* Ta5MoIr6 intermetallic [Pm]: MS1 (remark: doubtful: it includes the strain energy of another functional's geometry) energy of mixing from MoIr and TaIr in the Pmma structure -8.501 meV/atom
* Ta2MoIr3 intermetallic [Pmc2_1]: vdW-DF2 (remark: doubtful: it includes the strain energy of another functional's geometry) energy of mixing from MoIr and TaIr in the Pmma structure -27.72 meV/atom